Computed values

orthorhombic LiGe₂N₃ (No. 36) by r²SCAN => hole mass (along c) 1.2 m_e, hole mass (along b) 3.4 m_e, hole mass (along a) 6.0 m_e